DFT results

| Formula | Symmetry | Case | Method | Remark | Result |
|---|---|---|---|---|---|
| CdInAlTe4 | I-4 | - | DFT-PBEsol | - | E_f -0.36 eV atom⁻¹ |
| BaCaF2 | R-3m | ε_[11-20] = +1.6%, uniaxial | DFT-r2SCAN | - | volume per atom 26.5 Å3/atom |
| Ta2Co2Ir3Rh | Fmmm | - | AM05 | doubtful: it includes the strain energy of another functional's geometry | E_f -0.53 eV atom⁻¹ |
| LuScO2S | P4mm | - | DFT-r2SCAN | - | volume per atom 16.6 Å3/atom |
| Ti4AlGeN2 | P-6m2 | - | r2SCAN+D3(BJ)-ATM | - | volume per atom 12.8 Å3/atom |
| MnAlSi | Pnma | - | DFT-HSE06 | - | volume per atom 11.7 Å3/atom |
| Mg2CuAlSe4 | I-42m | - | DFT-r2SCAN | - | volume per atom 23.9 Å3/atom |
| Ta3Te | Pm-3n | - | DFT-r2SCAN | - | DOS within ~0.2 eV of EF 0.490 states/eV per atom; Voigt–Reuss–Hill shear modulus 91.63 GPa; polycrystalline Young's modulus (Hill) 237.0 GPa; C11 341.5 GPa; C12 116.1 GPa; C44 79.78 GPa |